First-principles data

We ran r2SCAN+rVV10 on SrPdSb in P63/mmc and found that its formation energy is -1.00 eV/atom.
We ran r2SCAN+rVV10 on Y6Sb2Te3S in C2/m and found that its formation energy is -1.65 eV/atom.
We ran r²SCAN on PbMgHg2F8 in P2/m and found that its formation energy is -2.34 eV/atom.
We ran r2SCAN+rVV10 on RuTaS4 in #38 and found that its formation energy is -0.88 eV/atom.
When Zr3Ni4Al2 in C2/m is calculated with r²SCAN, the formation energy is -0.52 eV/atom.
We ran r2SCAN+rVV10 on NpAgBr6 in #12 and found that its formation energy is -1.12 eV/atom.
We ran r²SCAN on LiAg3Pt2O6 in C2/m and found that its formation energy is -0.76 eV/atom.
When PtPd2V in #123 is calculated with r²SCAN, the formation energy is -0.37 eV/atom.
When SnCa2P in #63 is calculated with r2SCAN+rVV10, the formation energy is -0.95 eV/atom.
When MoTi3C3 in #63 is calculated with r²SCAN, the formation energy is -0.76 eV/atom.
When Hf2ZrRu in P4/mmm is calculated with r²SCAN, the formation energy is -0.38 eV/atom.
We ran r²SCAN on Be4Ni2Si in #186 and found that its formation energy is -0.35 eV/atom.
We ran r²SCAN on Al9Y2La in #166 and found that its formation energy is -0.44 eV/atom.
When PtNaCsSb2 in #63 is calculated with r2SCAN+rVV10, the formation energy is -0.55 eV/atom.
When Ti19Se20 in #1 is calculated with r²SCAN, the formation energy is -1.28 eV/atom.
We ran r²SCAN on MgSc4C2Sb in #187 and found that its formation energy is -0.65 eV/atom.
We ran r²SCAN on Ba8MgAu2 in C2/m and found that its formation energy is -0.26 eV/atom.
When Sn2CdPbBr8 in #10 is calculated with r2SCAN+rVV10, the formation energy is -0.89 eV/atom.
When TiHf2C2 in #59 is calculated with r²SCAN, the formation energy is -0.83 eV/atom.
We ran r²SCAN on Ca3P4 in Fdd2 and found that its formation energy is -1.13 eV/atom.
When Ga3Cr in #136 is calculated with r²SCAN, the formation energy is -0.03 eV/atom.
When C8H20BiCuI5N in P-1 is calculated with r2SCAN+rVV10, the formation energy is -0.24 eV/atom.
We ran r2SCAN+U on LiMnV(PO4)2F2 in P1 and found that its formation energy is -2.57 eV/atom.
When RaSi4O9 in #188 is calculated with r²SCAN, the formation energy is -3.08 eV/atom.
We ran r2SCAN+rVV10 on PdTa2Se2S4 in #12 and found that its formation energy is -0.91 eV/atom.
When Mg2CuLiO4 in #15 is calculated with r²SCAN, the formation energy is -2.06 eV/atom.
We ran r²SCAN on BiPtZr6 in #200 and found that its formation energy is -0.45 eV/atom.
We ran r²SCAN on Y3Pd in Cmcm and found that its formation energy is -0.46 eV/atom.
When Ga2Mn6C in #123 is calculated with r²SCAN, the formation energy is -0.16 eV/atom.
When BeLuTlS3 in #63 is calculated with r²SCAN, the formation energy is -1.47 eV/atom.
When Al40Ba21 in #157 is calculated with r²SCAN, the formation energy is -0.30 eV/atom.
We ran r²SCAN on Mn2LaSi2 in #74 and found that its formation energy is -0.51 eV/atom.